At the DD-RSH-CAM level, Rh_B in c-BAs shows a distance from the Rh atom to its nearest neighbour, As (charge +1) of 2.29 Å, a displacement of the Rh atom from the lattice site (charge +1) of 0.06 Å, a distance from the Rh atom to its nearest neighbour, As (charge 0) of 2.23 Å, a displacement of the Rh atom from the lattice site (charge 0) of 0.33 Å, a distance from the Rh atom to its nearest neighbour, As (charge -1) of 2.25 Å and a displacement of the Rh atom from the lattice site (charge -1) of 0.29 Å.